BEEF-vdW gives the (001) surface plane of CoPd2Ni5 (Immm) (22.5 Å thick layer) an average DOS within approximately ±0.2 eV of the Fermi level of 1.299 states/eV per atom, a spin polarization near the Fermi level of -74.16 % and a maximum local spin moment of 1.780 Bohr magnetons.

vdW-DF2 gives the (10-10) surface of Mg2Au4CuSn (R-3m) (5.3 Å film) (remark: doubtful) an average DOS within approximately ±0.2 eV of the Fermi level of 0.350 states/eV per atom.

BEEF-vdW predicts that a sheet of Hf3VS4Se4 (Pm) (1 layer) has an average DOS within approximately ±0.2 eV of the Fermi level of 0.423 states/eV per atom, a spin polarization near the Fermi level of 89.36 % and a maximum local spin moment of 1.183 Bohr magnetons.

r²SCAN predicts that the (100) surface of Y4N3 (I4/mmm) (4.9 Å film) has an average DOS within approximately ±0.2 eV of the Fermi level of 0.690 states/eV per atom.

LDA gives the (110) surface plane of LaN2 (Fm-3m) (8.1 Å thick layer) an average DOS within approximately ±0.2 eV of the Fermi level of 0.654 states/eV per atom.

r²SCAN predicts that the (001) surface plane of lacunar spinel V4GeSe8 (15.1 Å thick layer) has an average DOS within approximately ±0.2 eV of the Fermi level of 0.263 states/eV per atom, a spin polarization near the Fermi level of -53.81 % and a maximum local spin moment of 1.282 Bohr magnetons.

HSE06 predicts that the (001) surface of Ag3Sn4 (C2/m) (5.5 Å film) has an average DOS within approximately ±0.2 eV of the Fermi level of 0.448 states/eV per atom.

MS1 predicts that a (100) thin film of CsVS3 (≈10-Å-thick layer, indices in the ordered crystal's lattice basis) has an average DOS within approximately ±0.2 eV of the Fermi level of 0.230 states/eV per atom, a spin polarization near the Fermi level of 98.92 % and a maximum local spin moment of 1.292 Bohr magnetons.

SOGGA predicts that the (110) surface plane of VRu2Zn (Fm-3m) (4.2 Å thick layer) has an average DOS within approximately ±0.2 eV of the Fermi level of 1.233 states/eV per atom.

PBEsol+SOC predicts that a (0001) thin film of Rh2Pd3 (approximately 11 Å thick, {111} in cubic notation, with ruthenium replacing the outermost rhodium) has an average DOS within approximately ±0.2 eV of the Fermi level of 1.498 states/eV per atom.

v2-sregTM gives the (101) surface plane of RuPt5 (P4/mmm) (8.0 Å thick layer) an average DOS within approximately ±0.2 eV of the Fermi level of 1.474 states/eV per atom.

SOGGA gives Mn2Pt6Ni (Fmmm) (remark: not the ground state) an average DOS within approximately ±0.2 eV of the Fermi level of 0.936 states/eV per atom, a spin polarization near the Fermi level of 41.84 % and a maximum local spin moment of 3.335 Bohr magnetons.

GGA-PBEsol gives a (110) film of SrSc4Zn5 (about 7 Å thick (on the ordered crystal's own axes)) an average DOS within approximately ±0.2 eV of the Fermi level of 0.925 states/eV per atom.

vdW-DF-C09 gives the (110) surface plane of Y4IrAg3 (P4/mmm) (4.9 Å thick layer) an average DOS within approximately ±0.2 eV of the Fermi level of 0.759 states/eV per atom.

HSE06 predicts that Y2Ag2Sn (P4/mbm) has an average DOS within approximately ±0.2 eV of the Fermi level of 0.453 states/eV per atom.

r2SCAN+D3(BJ)-ATM gives the (10-10) surface plane of RhZn2Al6 (P-62m) (18.4 Å thick layer) an average DOS within approximately ±0.2 eV of the Fermi level of 0.321 states/eV per atom.

GGA-PBEsol predicts that the (11-20) surface plane of Zr3NbC2N2 (R-3m) (4.8 Å thick layer) has an average DOS within approximately ±0.2 eV of the Fermi level of 0.514 states/eV per atom.

GGA-PBEsol predicts that the (010) surface plane of La3NTeSe (P2_1/m) (8.4 Å thick layer) has an average DOS within approximately ±0.2 eV of the Fermi level of 0.785 states/eV per atom.

GGA-PBEsol gives the (100) surface plane of MnNi4Ge (C2/m) (15.0 Å thick layer) an average DOS within approximately ±0.2 eV of the Fermi level of 0.886 states/eV per atom, a spin polarization near the Fermi level of 3.53 % and a maximum local spin moment of 2.975 Bohr magnetons.

r2SCAN+rVV10 predicts that the (11-20) surface plane of CoCu5Al (R3m) (5.1 Å thick layer) (remark: doubtful) has an average DOS within approximately ±0.2 eV of the Fermi level of 0.398 states/eV per atom.

HISS predicts that the (010) surface plane of La2WMoC3 (Cm) (5.1 Å thick layer) has an average DOS within approximately ±0.2 eV of the Fermi level of 0.257 states/eV per atom.

GGA-PBEsol predicts that the (110) surface plane of Co2Pd2Ni (I4mm) (5.5 Å thick layer) has an average DOS within approximately ±0.2 eV of the Fermi level of 1.270 states/eV per atom, a spin polarization near the Fermi level of -67.32 % and a maximum local spin moment of 2.008 Bohr magnetons.

HSE06 gives the (110) surface of MoCoGe4 (Pmc21) (9.5 Å film) an average DOS within approximately ±0.2 eV of the Fermi level of 0.326 states/eV per atom.

BLYP predicts that HfZr2MoC4 (R3m) has an average DOS within approximately ±0.2 eV of the Fermi level of 0.249 states/eV per atom.